Calculated properties

We ran MN12-SX on Be3Hg3SeTe5 [P3m1] (+1% uniaxial strain along [0001]) and found that its calculated smallest direct gap is 0.308 eV.
When VNbO₅ [P4/nmm] is calculated with LDA, the calculated smallest direct gap is 1.644 eV.
We ran PBEsol on AlGa₄InP₆ [Pmm2] (uniaxial [001] strain of +1%) and found that its calculated smallest direct gap is 1.446 eV.
We ran B3LYP on Zn₄O₃S [I4̄2m] (uniaxial [110] strain of -0.8%) and found that its calculated smallest direct gap is 2.637 eV.
When Al₂K₂IBr₅ [P1] (keeping the K₂In₂IBr₅ lattice) is calculated with GW (G0W0 from HSE06), the calculated smallest direct gap is 3.564 eV.
When PbLiTeF [P4/nmm] is calculated with HSE06, the calculated smallest direct gap is 1.858 eV.
When B1 thallous chloride ((110) biaxial strain, ε = +1%) is calculated with GW (G0W0 from r2SCAN), the calculated smallest direct gap is 3.779 eV. In experiments on unstrained TlCl (Pm-3m), the smallest direct gap is 3.42 eV.
We ran TPSSh on Fr2KScCl6 [Fm-3m] (on the lattice of Fr2KAlCl6) and found that its calculated smallest direct gap is 5.282 eV and its median optical excitation energy is 11.37 eV.
When Pb₅STe₂Se₂ [Imm2] (uniaxial [010] strain of +1%) is calculated with SCAN+rVV10, the calculated smallest direct gap is 0.561 eV.
When Pb₄GeS₄Se [R3m] is calculated with LDA, the calculated smallest direct gap is 0.440 eV.
We ran LDA on SnAsSe [Pnna] and found that its calculated smallest direct gap is 1.179 eV.
When WCl6 [R-3] (+4.5% shear strain between [1-100] and [11-20]) is calculated with HSE06+D3, the calculated smallest direct gap is 2.837 eV, the strain energy per atom is 0.568 meV atom⁻¹ and the shearing stress is 0.142 GPa.
We ran r2SCANh on ordered K₀.₂Na₀.₈Cl [Immm] and found that its calculated smallest direct gap is 6.397 eV.
When WTiO₅ [C2/c] is calculated with HSE06, the calculated smallest direct gap is 3.575 eV and the reciprocal of the direction-averaged inverse hole effective mass is 2.397 m₀.
When C₆H₁₀N₂O₄ [Ibam] (at 1.5 GPa) is calculated with HSE06+D3(BJ), the calculated smallest direct gap is 2.457 eV.
We ran PBEsol on Be₂Mg₃Se₄Te [R3m] and found that its calculated smallest direct gap is 1.051 eV.
We ran DD-PBE0 on C₅H₃I₂N [Fmm2] and found that its calculated smallest direct gap is 5.406 eV.
When AgLaSeSO₈ [P3m1] ((0001) biaxial strain, ε = +2.4%) is calculated with HSEsol, the calculated smallest direct gap is 4.835 eV.
We ran HSE06 on Ta₂Ba₄O₉ [P6₃/m] (uniaxial [11̄00] strain of +2.4%) and found that its calculated smallest direct gap is 5.622 eV, its strain energy per atom is 3.113 meV atom⁻¹ and its uniaxial stress σ (positive in tension) is 2.263 GPa.
When C₄I₂F₆Te [C2/c] is calculated with SG4, the calculated smallest direct gap is 2.241 eV.
When WMo3S7Se [P3m1] is calculated with rVV10, the calculated smallest direct gap is 1.005 eV.
We ran mBEEF on InPd₂Zr₂P [I4̄2d] and found that its calculated smallest direct gap is 0.637 eV.
When ordered GaP₀.₇₅Sb₀.₂₅ [I4̄2m] is calculated with HSE06, the calculated smallest direct gap is 1.660 eV and the median optical excitation energy is 4.952 eV.
We ran HSE06 on TiPbGeO₅ [C2/c] (at 8 GPa) and found that its calculated smallest direct gap is 2.934 eV and its median optical excitation energy is 7.892 eV.